DFT results

monoclinic ZrO$_2$, substitutional F on the O site, O_3c site, charge state q = +1
functional: GGA-PBEsol
distance from F to O (the nearest O): 2.49 Å
stretching force constant between F and O (the nearest O): 3.4 eV/Å²
distance from F to O (the 2nd nearest O): 2.55 Å
stretching force constant between F and O (the 2nd nearest O): 3.2 eV/Å²